Simulation summary

At the LDA level, a neutral C interstitial in Si8C7Ge (F-43m) (64-atom cell) (remark: doubtful: the moment doesn't fit the electron count, so bands are partly filled on this k-mesh) shows a net spin moment of the cell of 1.794 μB and a largest spin moment on one atom of 0.211 μB.
According to mBEEF, Rb incorporated on the Ba sublattice (RbBa) (9-fold site) in rhombohedral Ba3Sc4O9 (R-3m) (16.7% Rb-doped) (remark: doubtful: the moment doesn't fit the electron count, so bands are partly filled on this k-mesh) has a net spin moment of the cell of 0.875 μB and a largest spin moment on one atom of 0.136 μB.
At the HISS level, a neutral H interstitial in Ba2FeBiO6 (I4/mmm) (30-atom cell) (remark: not the ground state) shows a net spin moment of the cell of 14.02 μB and a largest spin moment on one atom of 4.030 μB.
At the SCAN+rVV10 level, a neutral Mn self-interstitial (Mn_i) in rhombohedral SrB2MnO6 (R-3) (40 atoms per supercell) shows a net spin moment of the cell of 19 μB and a largest spin moment on one atom of 4.427 μB.